{"formula": "NiMo", "sg": "Pmma", "xc": "LDA", "DOS within ~0.2 eV of EF [states/eV per atom]": 0.869}
{"formula": "AgNiMg2", "sg": "P4/mmm", "xc": "HSE12s", "DOS within ~0.2 eV of EF [states/eV per atom]": 0.352, "avg. Fermi velocity vF [10⁵ m/s]": 8.234}
{"formula": "Pd6Ge2Si", "sg": "P-62m", "xc": "optPBE-vdW", "DOS within ~0.2 eV of EF [states/eV per atom]": 0.244}
{"formula": "ordered W0.5Mo0.5", "sg": "Fd-3m", "xc": "AM05", "DOS within ~0.2 eV of EF [states/eV per atom]": 0.550, "total energy with respect to the Cmmm structure [meV/atom]": -3.60}
{"formula": "Hf2CrIn", "sg": "P4/mmm", "case": "+1.6% uniaxial strain along [100]", "xc": "rev-vdW-DF2", "DOS within ~0.2 eV of EF [states/eV per atom]": 0.722, "avg. Fermi velocity vF [10⁵ m/s]": 3.134, "strain energy [meV/atom]": 1.778, "stress along the uniaxial loading direction (positive for tension) [GPa]": 1.862}
{"formula": "AuAgBa2As2", "sg": "P-6m2", "xc": "r2SCAN+SOC", "DOS within ~0.2 eV of EF [states/eV per atom]": 0.020}
{"formula": "Sc3LiIn3Si2", "sg": "P-62m", "xc": "r2SCAN+D3(BJ)-ATM+SOC", "DOS within ~0.2 eV of EF [states/eV per atom]": 0.431}
{"formula": "AgTiB", "sg": "Cmcm", "xc": "r2SCAN+SOC", "DOS within ~0.2 eV of EF [states/eV per atom]": 0.395}
{"formula": "Hf2InC (hafnium indium carbide)", "sg": "R3m", "xc": "r2SCAN", "DOS within ~0.2 eV of EF [states/eV per atom]": 0.228, "avg. Fermi velocity vF [10⁵ m/s]": 6.623, "orientationally averaged unscreened plasma frequency [eV]": 3.986, "bare in-plane plasma frequency ωp,ab [eV]": 4.779, "free-carrier plasma energy in the c direction [eV]": 1.407, "direction-averaged ρλ [10⁻¹⁶ Ω m²]": 23.15}
{"formula": "AlGa4NAs4", "sg": "R3m", "xc": "optB86b-vdW", "DOS within ~0.2 eV of EF [states/eV per atom]": 0.068}
{"formula": "CuInTe2", "sg": "R3m", "xc": "LDA", "DOS within ~0.2 eV of EF [states/eV per atom]": 0.126}
{"formula": "ZnSb2", "sg": "Immm", "case": "at the lattice parameters of MgSb2", "xc": "LDA", "DOS within ~0.2 eV of EF [states/eV per atom]": 0.463}
{"formula": "CuIrZr", "sg": "Cmcm", "case": "external pressure of 10 GPa", "xc": "HSE06", "DOS within ~0.2 eV of EF [states/eV per atom]": 0.462}
{"formula": "WMoC2", "sg": "Pmm2", "xc": "HSE06", "DOS within ~0.2 eV of EF [states/eV per atom]": 0.133}
{"formula": "NiRhAl4", "sg": "I422", "xc": "AM05", "DOS within ~0.2 eV of EF [states/eV per atom]": 0.419}
{"formula": "Sn2TiSe6", "sg": "P-31m", "case": "at the lattice parameters of TiSn2S6", "xc": "r2SCAN+D3(BJ)", "DOS within ~0.2 eV of EF [states/eV per atom]": 0.170}